DFT results

formula, space group, functional, remark, formation energy [eV/atom]
Rh₃Al₅, Cmm2, LDA, doubtful: it includes the strain energy of another functional's geometry, -0.66
PbHfO₃, R3m, PBEsol, -, -2.64
MoRh6Al, P4/mmm, PET-OMAD-S (machine-learned potential), -, -0.42
KSr₂Ca₃, P4/mmm, PBEsol, -, 0.07
Hf₂ZrSe₆, R-3, rVV10, -, -1.29
In₂AlAs₂Sb, P3m1, HSE06, -, -0.31
LiTaSe₂, P-6m2, LDA, -, -1.00
SrBaNI, P-6m2, PBEsol+D3(BJ), -, -1.64